crystal  space group  case  theory  CBM depth below vacuum [eV]
BaSrO<sub>2</sub>  P4/mmm  (110) face, slab thickness = 13.6 Å  optB88-vdW  1.45